Simulation summary

When tetragonal LaCoC (P4_2/mmc) is calculated with anisotropic Eliashberg theory in PBEsol, the anisotropic Eliashberg Tc is 0.1 K.

We ran anisotropic Eliashberg theory in PBEsol on orthorhombic CoSi2P3 (Imm2) and found that its anisotropic Eliashberg Tc is 1.2 K.